Calculated properties

crystal & space group & case & method & remark & result \\
\hline
Ni3NbTi4Ge4 & Pm & copper at the nickel position (3-fold site), substituted fraction x = 1/6 & vdW-DF-cx & doubtful: it includes the strain energy of another functional's geometry & energy of substitution 0.57 eV \\
ordered CdS0.2Te0.8 & Imm2 & (1 0 0) surface plane, thickness t = 4.5 Å & WC & - & EA 3.30 eV \\
WUC2 & Pnma & - & SG4 & - & density of states within about 0.4 eV of the Fermi energy 0.960 states/eV per atom \\
CuNiNb6 & I4/mmm & (1 0 0) surface plane, thickness t = 9.3 Å & WC & - & E_vac − EF 4.05 eV \\
zircon-type CrPrO4 & - & (1 0 0) surface plane, thickness t = 3.6 Å & DFT (PBEsol) & - & magnetic moment per atom 0.50 μ_B/atom \\
ordered Cd0.5Hg0.5Te & I-42d & (1 1 0) surface plane, thickness t = 11.5 Å & hybrid DFT (HSE06) & - & mean nearest-neighbour distance 2.795 Å; geometric slab thickness excluding atomic radii 9.681 Å; shortest interatomic contact 2.766 Å \\
Cu7Ag3 & P4/mmm & (1 0 1) surface plane, thickness t = 8.4 Å & vdW-DF2 & - & density of states within about 0.2 eV of the Fermi energy 0.315 states/eV per atom \\
CuKH2 & C2/m & (1 1 0) surface plane, thickness t = 16.6 Å & PBEsol+D3(BJ) & doubtful: it includes the strain energy of another functional's geometry & E_surf 0.70 J/m^2 \\
CuScY & I4mm & - & DFT (PBEsol) & - & lowest ω_opt(Γ) (< 0 if imaginary) 112.8 cm-1 \\
Cu2ZnSiSSe3 & Cm & (010) surface, 3.8 Å film & hybrid DFT (HSE06) & - & calculated band gap 2.95 eV \\
AgAuK2O4 & Pm & mercury at the silver position, substituted fraction x = 1/4 & BLYP+D3(BJ) & doubtful: it includes the strain energy of another functional's geometry & energy of substitution -0.25 eV \\
Al3GaN3P & Cm & tin at the gallium position, substituted fraction x = 1/4 & hybrid DFT (HSE06) & - & calculated widest gap in the density of states around EF 0.584 eV; calculated occupied-unoccupied gap 0.000 eV \\
Sn3TiS8 & P3m1 & chlorine at the sulfur position (site 7 of 8), substituted fraction x = 1/24 & rVV10 & doubtful: the moment doesn't fit the electron count, so bands are partly filled on this k-mesh & total magnetic moment per cell 0.546 μ_B; largest on-site spin moment 0.060 μ_B \\
Tl5ScS4 & C2/m & sheet, 1-layer-thick film & TASK & - & IP 4.32 eV \\
Cu2Al & Cmcm & (001) surface, 6.4 Å film & DFT (LDA) & - & calculated band gap 0.00 eV \\
Zn5PdSc2 & P2_1/m & hafnium at the scandium position (10-fold site), substituted fraction x = 1/8 & DFT (r2SCAN) & - & density of states within about 0.4 eV of the Fermi energy 0.424 states/eV per atom \\
BiPd4Pt4 & I4/mmm & neutral antisite bismuth on the palladium sublattice, cell size N_atoms = 27 & DFT (r2SCAN) & - & average outward breathing displacement of the defect's nearest neighbours 0.035 Å; largest displacement of a host atom 0.168 Å \\
1T-SnSe2 & P-3m1 & Li substituting for Sn, 1 in 9 & DFT (LDA) & doubtful: it includes the strain energy of another functional's geometry & energy of substitution 0.78 eV \\
CdS & P4_2/mnm & (1 0 1) surface plane, thickness t = 10.7 Å & DFT (r2SCAN) & - & E_surf 0.46 J/m^2 \\
wollastonite-type CaGeO3 & - & cadmium at the germanium position (site 2 of 3), substituted fraction x = 1/6 & hybrid DFT (HSE06) & doubtful & calculated widest gap in the density of states around EF 2.102 eV \\
Nb3Sb & Pm-3n & neutral niobium vacancy, Nb-rich limit, 32-atom supercell & DFT (PBEsol) & - & formation energy 2.66 eV \\
L12 Rh3Ta & - & (1 1 1) surface plane, thickness t = 11.1 Å & DFT (PBEsol) & - & E_vac − EF 5.07 eV \\
Ni2PtPd3Fe3 & Cm & - & EAM (force field) & - & speed of sound (shear waves, polycrystal) 1.999 km/s; Debye temperature ΘD from the average sound velocity 286.3 K \\
BSe & - & neutral boron vacancy in a sheet, cell size N_atoms = 36 & HSEsol & doubtful & E_vac − EF 5.51 eV \\